{"compound": "TiAl₂", "space_group": "Cmmm", "system": "Al-rich by 0.2 at.%, lattice parameter a smaller than b", "method": "PBEsol + transition-state theory with r2SCAN vibrations", "remark": "the same calculation in r2SCAN missed its lab check on diffusion in compounds; a lower path may exist", "local Arrhenius slope −k_B ∂ln D/∂(1/T) at 300 °C for net-transport, non-tracer D of Al along c [eV]": 3.17, "log10 of the mass-transport (non-tracer) diffusion coefficient of Al along the c axis in cm²/s at 100 °C": -43.3, "log10 of the mass-transport (non-tracer) diffusion coefficient of Al along the c axis in cm²/s at 300 °C": -28.4, "log10 of the mass-transport (non-tracer) diffusion coefficient of Al along the c axis in cm²/s at 400 °C": -24.2}